DFT results

amorphous Si26Ge25Te25Se24 by r2SCAN+rVV10 (remark: a learned potential made the glass) -> density 4.337 g/cm³, Young's modulus 30.165 GPa, mean coordination 2.997, mean bond length 2.471 Å, formation energy -0.059 eV/atom
amorphous 42.9Ta2O5-57.1TiO2 (mol%) by r2SCAN+rVV10 (remark: a learned potential made the glass) -> density 6.53 g/cm³